First-principles data

crystal, method, remark, result
monoclinic MoO2(010)/cubic LaPt2(111) stack, r2SCAN+rVV10, -, work of separation W_sep 3.02 J/m²; smallest cross-interface atomic separation 2.24 Å; contact potential difference V_CPD 2.74 eV
trigonal HfS2(0001)/cubic PbSe(100) stack, r2SCAN+rVV10, -, work of separation W_sep 0.36 J/m²; smallest cross-interface atomic separation 3.45 Å; interface dipole potential step ΔV 0.58 eV
Fddd Sc2Se3(001) on F-43m BP(110), r2SCAN+rVV10, -, work of separation W_sep 0.38 J/m²; smallest cross-interface atomic separation 2.13 Å; interface dipole potential step ΔV -0.69 eV
B2 HoHg(110)/rhombohedral Bi2Te2S(0001) stack, r2SCAN+rVV10, this method failed a lab check: work of separation, work of separation W_sep 1.22 J/m²
cubic NiAl(110)/rock-salt NiO(100) stack, r2SCAN+rVV10, this method failed a lab check: work of separation, work of separation W_sep 1.98 J/m²
TiAl(101) on Ta-ended TaN(10−12) (tungsten carbide structure), r2SCAN+rVV10, this method failed its lab check, work of separation W_sep 3.37 J/m²; work of adhesion (capped at twice the metal surface energy) 3.37 J/m²; equilibrium wetting angle θeq 50 deg
film of Al(111) on SnO(001), r2SCAN+rVV10, this method failed its lab check, work of separation W_sep 0.55 J/m²; work of adhesion (capped at twice the metal surface energy) 0.55 J/m²; equilibrium wetting angle θeq 118 deg
film of CuZn(110) on PbWO4(001), r2SCAN+rVV10, this method failed a lab check: a work of adhesion's change between two substrates, work of separation W_sep 0.48 J/m²; work of adhesion (capped at twice the metal surface energy) 0.48 J/m²; equilibrium wetting angle θeq 135 deg